Simulation summary

Compound  Symmetry  System  Method  Result
Li$_{2}$Ba$_{4}$SrGa$_{2}$P$_{4}$H$_{2}$S$_{2}$  Pm  -  r2SCAN meta-GGA  B$_{0}$ 44 GPa
Ba2Cd(BO3)2  Ccce  (100) surface  r2SCAN meta-GGA  surface formation energy 0.3 J/m²